Simulation summary

P substituting for Si, plus added H, near the SiO2/Si(001) interface in structural model 3, 7.7 angstroms inside the silicon from interface 1 by HSE (remark: one site in one model; the passivant doesn't stay bonded at the defect; its depth differs with its charge; this method missed its lab check) -> Fermi energy relative to the Si VBM at which charge states +2 and 0 are equally stable 0.27 eV
P on Si's site with added H near the interface of HfO2/SiO2 on Si(001), 7.2 Å into the Si from interface 1, the upper (001) face of Si against SiO2 by TASK (remark: one site in one model; a metastable level in HSE06; the passivant doesn't stay bonded at the defect; the same calculation in HSE06 missed its lab check) -> Fermi energy relative to the Si VBM at which charge states +2 and +1 are equally stable 0.14 eV, Fermi energy relative to the Si VBM at which charge states +1 and 0 are equally stable 0.05 eV